Computed values

Compound & Case & Theory & Remark & Infrared intensity (per cell, field normal to the surface) [km/mol] \\
\hline
silicon (001) (clean, 2x1 reconstruction) & band of the As-H stretch of AsH2 bonded to Ge (the lower in wavenumber of 2 such; one mode per cell) at the reacting site after the step AsH3(g) → AsH2* + H* (at neighbouring atoms of two dimers in one row (bare Ge and bare Ge)), simulation cell of 2.4 nm² & rev-vdW-DF2 & not checked against measurements; the product may have lower forms & 1.8 \\